Calculated properties

[r2SCAN] B4TeO8 (C2/c): mean atomic volume = 8.7 A^3/atom
[r2SCAN] Sc2N (P63mc): electronic DOS at the Fermi energy = 0.36 per eV per atom
[r2SCAN+rVV10] Na3La2PuSe6 (C2/m): E_f = -1.93 eV per atom
[r2SCAN] Sr2Au7Ge (P-4m2): real dielectric function ε1(633 nm) = -9.1, ε2 at 633 nm = 13
[r2SCAN] KCuZrS3 (Cmcm): average volume of potassium atoms by Bader partitioning = 20.4 Å3, average volume of copper atoms by Bader partitioning = 12.6 Å3, average volume of zirconium atoms by Bader partitioning = 12.4 Å3, average volume of sulfur atoms by Bader partitioning = 28.1 Å3
[r2SCAN] TaMo3 (P4/nmm): interband ε2 at 3 eV = 23, interband ε2 at 5 eV = 20
[r2SCAN] Ir2ZrAl (P4/mmm): E_f = -0.98 eV per atom
[r2SCAN] V3SiC (Pnma): unscreened intraband plasma energy = 2.70 eV, lowest of the three principal unscreened plasma energies = 2.40 eV, solar absorptance of an opaque sample = 43 %, visible transmittance T_vis at a film thickness of 10 nm = 21 %, mean imaginary dielectric constant ε₂ due to interband transitions at wavelengths of 800 to 2500 nm = 41